compound & symmetry & system & functional & remark & result \\
\hline
LaLi$_{2}$Te$_{4}$Y & P2/m, no. 10 & Zn incorporated on the Li sublattice (site 2 of 2), 1 in every 8 substituted & DFT-PBEsol & - & substitution energy 2.15 eV \\
AuInTe$_{2}$ & P2$_{1}$, no. 4 & - & DFT-r2SCAN & doubtful & calculated smallest direct gap 0.675 eV \\
Cu$_{4}$Ge$_{2}$HgSe$_{6}$Te$_{2}$Zn & Amm2, no. 38 & - & PET-OMat-S (machine-learned potential) & - & bulk modulus 54 GPa \\
orthorhombic Cu$_{2}$GeSe$_{3}$ & - & Ga incorporated on the Ge sublattice, 1 in every 5 substituted & DFT-r2SCAN & - & density of states within about 0.4 eV of the Fermi level 0.240 states/eV per atom \\